When the (001) surface of rutile HfO2 (P42/mnm) (6.4 Å film) is calculated with PBEsol, the mean distance to the nearest neighbour is 1.954 Å, the distance between the film's outermost nuclei is 4.963 Å and the shortest distance between two atoms is 1.931 Å.
We ran PBE+D3(BJ) on a 2D form of ReMoS4 (Pmma, No. 51) (3 layers) and found that its mean distance to the nearest neighbour is 2.389 Å, its height between the outermost atoms is 15.40 Å and its mean spacing of the layers is 6.050 Å.
When the (0 0 1) face of α-cristobalite SiO2 (5.2 Å film) is calculated with LDA, the mean distance to the nearest neighbour is 1.566 Å, the distance between the film's outermost nuclei is 3.549 Å and the shortest distance between two atoms is 1.523 Å.
When the (110) surface of Ti2ZnSi (Pmmm) (8.9 Å film) is calculated with PBEsol, the mean distance to the nearest neighbour is 2.619 Å, the distance between the film's outermost nuclei is 7.345 Å and the shortest distance between two atoms is 2.478 Å.
When a sheet of Bi2InSbTe6 (Cm) (2 layers) is calculated with PBE+D3(BJ), the mean distance to the nearest neighbour is 3.022 Å, the height between the outermost atoms is 17.50 Å and the mean spacing of the layers is 10.06 Å.
We ran PBEsol on the (11-20) face of CoMn (P-6m2, No. 187) (4.9 Å film) (remark: doubtful) and found that its mean distance to the nearest neighbour is 2.294 Å, its distance between the film's outermost nuclei is 3.440 Å and its shortest distance between two atoms is 2.278 Å.
When the (1 0 0) face of MgAuCa6 (C2/m, No. 12) (11.8 Å film) is calculated with PBE, the mean distance to the nearest neighbour is 3.000 Å, the distance between the film's outermost nuclei is 10.95 Å and the shortest distance between two atoms is 2.742 Å.
We ran PBEsol on the (0 1 0) face of BiSbSeTe2 (Cm, No. 8) (6.4 Å film) and found that its mean distance to the nearest neighbour is 2.793 Å, its distance between the film's outermost nuclei is 4.644 Å and its shortest distance between two atoms is 2.700 Å.
When the (100) surface of Li2MgZrO4 (I-4m2) (10.5 Å film) is calculated with r2SCAN, the mean distance to the nearest neighbour is 2.057 Å, the distance between the film's outermost nuclei is 8.703 Å and the shortest distance between two atoms is 2.011 Å.
When a (100) film of WGeSi (about 8 Å thick, with Pt for the outermost Ge) is calculated with PBE, the mean distance to the nearest neighbour is 2.604 Å, the height between the outermost atoms is 6.697 Å and the distance from a replaced site to the nearest atom of the rest of the film is 2.639 Å.
We ran PBE+D3(BJ) on a sheet of NbSe2Br2 (P-1) (1 layer) and found that its mean distance to the nearest neighbour is 2.544 Å, its height between the outermost atoms is 4.373 Å, its lattice constant a is 6.617 Å and its lattice constant b is 11.65 Å.
When a sheet of Sc4SeTeS4 is calculated with PBE, the mean distance to the nearest neighbour is 2.544 Å, the height between the outermost atoms is 6.440 Å, the lattice constant a is 3.589 Å, the lattice constant b is 14.10 Å, the mean distance from Te to its 3 nearest neighbours is 2.892 Å and the mean distance from S to its 3 nearest neighbours is 2.568 Å.
When the (11-20) surface of CaZrO3 (P3m1) (5.3 Å film) is calculated with LDA, the mean distance to the nearest neighbour is 2.042 Å, the distance between the film's outermost nuclei is 4.567 Å and the shortest distance between two atoms is 1.912 Å.
When the (0 0 1) face of B19 IrMo (4.8 Å film) is calculated with r2SCAN, the mean distance to the nearest neighbour is 2.651 Å, the distance between the film's outermost nuclei is 2.869 Å and the shortest distance between two atoms is 2.651 Å.
When the (001) surface of FeB (Cmcm) (8.8 Å film) is calculated with PBE, the mean distance to the nearest neighbour is 1.942 Å, the distance between the film's outermost nuclei is 7.292 Å and the shortest distance between two atoms is 1.778 Å.
When the (1 0 0) face of ReVSi4 (C2/m, No. 12) (15.3 Å film) is calculated with PBEsol, the mean distance to the nearest neighbour is 2.511 Å, the distance between the film's outermost nuclei is 14.00 Å and the shortest distance between two atoms is 2.490 Å.
When a 2D form of InSbTe3 (R3m, No. 160) (2 layers) is calculated with PBE+D3(BJ), the mean distance to the nearest neighbour is 2.980 Å, the height between the outermost atoms is 16.94 Å and the mean spacing of the layers is 9.820 Å.
We ran PBEsol on the (1 1 0) face of CsCl-type PdMn (8.7 Å film) (remark: not the ground state) and found that its mean distance to the nearest neighbour is 2.618 Å, its distance between the film's outermost nuclei is 6.615 Å and its shortest distance between two atoms is 2.574 Å.
We ran PBE on the (10-10) face of MoTaN2 (P-3m1, No. 164) (10.0 Å film) and found that its mean distance to the nearest neighbour is 2.146 Å, its distance between the film's outermost nuclei is 8.797 Å and its shortest distance between two atoms is 2.092 Å.
We ran LDA on the (001) surface of TiVSi4 (P2/c) (5.8 Å film) and found that its mean distance to the nearest neighbour is 2.420 Å, its distance between the film's outermost nuclei is 4.722 Å and its shortest distance between two atoms is 2.399 Å.
When a 2D form of C4As3PTe2 is calculated with PBEsol, the mean distance to the nearest neighbour is 2.014 Å, the height between the outermost atoms is 6.518 Å, the lattice constant a is 3.100 Å, the lattice constant b is 5.365 Å, the mean distance from As to its 3 nearest neighbours is 2.013 Å and the mean distance from P to its 3 nearest neighbours is 1.870 Å.
We ran PBE on the (1 1 0) face of Ca3BN3 (P4/mmm, No. 123) (7.6 Å film) and found that its mean distance to the nearest neighbour is 1.890 Å, its distance between the film's outermost nuclei is 5.062 Å and its shortest distance between two atoms is 1.355 Å.
We ran PBEsol on the (10-10) face of TiC (P63/mmc, No. 194) (6.2 Å film) and found that its mean distance to the nearest neighbour is 2.019 Å, its distance between the film's outermost nuclei is 4.023 Å and its shortest distance between two atoms is 2.011 Å.
We ran r2SCAN on the (1 0 0) face of Pd4S (P-421c, No. 114) (5.1 Å film) and found that its mean distance to the nearest neighbour is 2.280 Å, its distance between the film's outermost nuclei is 4.214 Å and its shortest distance between two atoms is 2.265 Å.